FeSi2 (P4/mmm), Ge substituting for Si, 1 in 16 | r2SCAN | density of states within about 0.4 eV of the Fermi level 0.387 states/eV per atom
W2Ir9Pt (P4/mmm) | HLE17 | density of states within about 0.4 eV of the Fermi level 0.748 states/eV per atom
GeSi$_{6}$C (#38), Sn atom occupying a Si lattice site (Sn$_\text{Si}$) (next to 1 C), substitution level 1/24 | GFN1-xTB (tight binding) | density of states within about 0.4 eV of the Fermi level 0.181 states/eV per atom
Ir-Co-Ga compound IrCoGa$_{2}$ (#225), neutral Ir antisite on the Ga site (Ir$_\text{Ga}$), 32-atom simulation cell | PBEsol | density of states within about 0.4 eV of the Fermi level 0.586 states/eV per atom | spin polarisation near the Fermi level 7.92 % | largest spin moment on one atom 0.580 μB
Co-Cu-Al compound CoCu$_{2}$Al$_{2}$ (#160), Ga atom occupying an Al lattice site (Ga$_\text{Al}$) (next to 9 Al and 3 Co), substitution level 1/14 | r2SCAN | density of states within about 0.4 eV of the Fermi level 0.450 states/eV per atom | spin polarisation near the Fermi level -30.80 % | net spin moment of the cell 10.4 μB | largest spin moment on one atom 1.654 μB
platinum bismuth selenide (PtBi$_{2}$Se) (#166), neutral vacancy on the Bi sublattice (V$_\text{Bi}$), 28-atom simulation cell | AM05 | density of states within about 0.4 eV of the Fermi level 0.468 states/eV per atom
Mg8LaZn4 (I4/mmm), neutral H interstitial, 52-atom cell | vdW-DF2 (remark: doubtful) | density of states within about 0.4 eV of the Fermi level 0.360 states/eV per atom
Ba4Cu3Zn (Pmm2) | r2SCAN (remark: doubtful: it relaxed to a cell whose proportions differ from the given one's by over 8%) | density of states within about 0.4 eV of the Fermi level 0.764 states/eV per atom